* Rh2Sc6Sn (Immm): DFT (r2SCAN) electrons per atom (filled shells, Sc 3d) 1.8, band centre from the Fermi level (filled shells, Sc 3d) -1.66 eV, electrons per atom (filled shells, Rh 4d) 8.4, band centre from the Fermi level (filled shells, Rh 4d) -3.02 eV, electrons per atom (filled shells, Sn 5s) 1.4, band centre from the Fermi level (filled shells, Sn 5s) -7.96 eV
* AuBa3Pt (C2/m): DFT (r2SCAN) electrons per atom (filled shells, Ba 5p) 6.0, band centre from the Fermi level (filled shells, Ba 5p) -14.28 eV, electrons per atom (filled shells, Pt 5d) 9.5, band centre from the Fermi level (filled shells, Pt 5d) -2.75 eV, electrons per atom (filled shells, Au 5d) 9.8, band centre from the Fermi level (filled shells, Au 5d) -4.66 eV
* As3La8PTe4 (R-3m): r²SCAN+rVV10 electrons per atom (filled shells, La 5d) 2.0, electrons per atom (filled shells, La 4f) 0.2, band centre from the Fermi level (filled shells, La 4f) -2.26 eV, electrons per atom (filled shells, As 4s) 1.5, band centre from the Fermi level (filled shells, As 4s) -10.56 eV, electrons per atom (filled shells, As 4p) 3.8
* K2YUS4 (P2/m): r²SCAN+rVV10 electrons per atom (filled shells, S 3p) 4.8, band centre from the Fermi level (filled shells, S 3p) -4.11 eV
* Ag2Br6CsIn (R3): r²SCAN+rVV10 electrons per atom (filled shells, Cs 5p) 6.0, band centre from the valence band top (filled shells, Cs 5p) -7.46 eV, electrons per atom (filled shells, Ag 4d) 9.9, band centre from the valence band top (filled shells, Ag 4d) -2.37 eV, electrons per atom (filled shells, In 5s) 0.9, band centre from the valence band top (filled shells, In 5s) -6.43 eV
* AlO6V3 (C2): r²SCAN+U electrons per atom (filled shells, Al 3p) 0.6, band centre from the valence band top (filled shells, Al 3p) -6.49 eV, electrons per atom (filled shells, V 3d) 3.2, band centre from the valence band top (filled shells, V 3d) -2.88 eV, electrons per atom (filled shells, O 2p) 5.0, band centre from the valence band top (filled shells, O 2p) -5.08 eV
* Al2La3Si4 (C2/m): DFT (r2SCAN) electrons per atom (filled shells, Si 3p) 2.8, band centre from the Fermi level (filled shells, Si 3p) -3.20 eV
* La3TiSe6 (Cmc21): r²SCAN+rVV10 electrons per atom (filled shells, La 5d) 1.7, electrons per atom (filled shells, La 4f) 0.2, band centre from the valence band top (filled shells, La 4f) -2.39 eV, electrons per atom (filled shells, Ti 3d) 2.6, band centre from the valence band top (filled shells, Ti 3d) -2.36 eV, electrons per atom (filled shells, Se 4p) 4.6
* B4Fe2Ir3Y2 (Fmmm): DFT (r2SCAN) electrons per atom (filled shells, Y 4d) 2.0, band centre from the Fermi level (filled shells, Y 4d) -3.09 eV, electrons per atom (filled shells, Fe 3d) 6.7, band centre from the Fermi level (filled shells, Fe 3d) -2.82 eV, electrons per atom (filled shells, Ir 5d) 7.8, band centre from the Fermi level (filled shells, Ir 5d) -4.15 eV
* Li2MnS4Si (I-4): DFT (r2SCAN) electrons per atom (filled shells, Mn 3d) 5.3, band centre from the valence band top (filled shells, Mn 3d) -2.14 eV, electrons per atom (filled shells, Si 3p) 2.2, electrons per atom (filled shells, S 3p) 5.0, band centre from the valence band top (filled shells, S 3p) -2.38 eV
* Ge2In3PdSr3 (P-62m): DFT (r2SCAN) electrons per atom (filled shells, Pd 4d) 9.4, band centre from the Fermi level (filled shells, Pd 4d) -2.78 eV, electrons per atom (filled shells, In 5s) 1.3, band centre from the Fermi level (filled shells, In 5s) -5.41 eV, electrons per atom (filled shells, In 5p) 2.3, band centre from the Fermi level (filled shells, In 5p) -2.47 eV
* ClLaO3Se (Pnma): DFT (r2SCAN) electrons per atom (filled shells, La 5d) 1.1, band centre from the valence band top (filled shells, La 5d) -2.40 eV, electrons per atom (filled shells, La 4f) 0.2, band centre from the valence band top (filled shells, La 4f) -1.50 eV, electrons per atom (filled shells, Se 4p) 2.1, band centre from the valence band top (filled shells, Se 4p) -4.38 eV